Compound & Symmetry & System & Method & Remark & Result \\
\hline
Au2Sb (11-20) & P63/mmc & 6.2 Å thick layer & PBEsol & - & WF 4.73 eV \\
NiPt2Fe & I-4m2 & - & PET-OMat-S (machine-learned potential) & - & frequency of the lowest Γ-point optical mode (negative values denote imaginary frequencies) 137.0 cm⁻¹ \\
Al5Pd2Zr (100) & I4/mmm & 4.1 Å thick layer & r²SCAN & - & WF 4.35 eV \\
Zn4Cu3Ag & P4/mmm & - & r²SCAN+D3(BJ)-ATM & - & D(E) averaged from about 0.4 eV below to about 0.4 eV above EF 0.241 states/eV per atom \\
TaIr3 & R-3m & (0001) surface, 17.8 Å film & rev-vdW-DF2 & doubtful: it includes the strain energy of another functional's geometry & specific surface energy 2.99 J m-2 \\
Ru6Pt & R-3m & (10-11) surface, 9.3 Å film & r²SCAN & - & D(E) averaged from about 0.2 eV below to about 0.2 eV above EF 1.345 states/eV per atom \\
Ag2Pt3 & P-3m1 & - & r²SCAN & - & a 2.768 Å; cell length c 11.97 Å \\
CoTeMoO6 & P21212 & nanosheet, layer count 1 & HISS & not the ground state & net spin moment 0.33 Bohr magnetons per atom \\
Sn5PbSe2S4 & C2 & - & LDA & doubtful: it includes the strain energy of another functional's geometry & mixing energy relative to PbSn5Se6 and PbSn5S6 in the C2/m structure 5.664 meV per atom \\
PdNb2S3Se3 & Cm & sheet, 2 layers & LDA & - & D(E) averaged from about 0.2 eV below to about 0.2 eV above EF 0.187 states/eV per atom \\
CoRaO6At & P312 & - & HSE06 & - & computed bandgap energy 2.56 eV \\
ZnCuRh2Sc4 & R-3m & - & PBEsol & - & incompressibility 120 GPa \\